Computed values

With DFT (r2SCAN), we obtain for PdW₁₅ in R3̄m, #166 (small pair separation) a DOS near EF (about ±0.4 eV) of 0.495 states/eV per atom.
Calculations on Ag substituting for Ta (3-fold site) in TaN in P-62m (1 in 18) with mTASK yield a DOS near EF (about ±0.4 eV) of 0.180 states/eV per atom.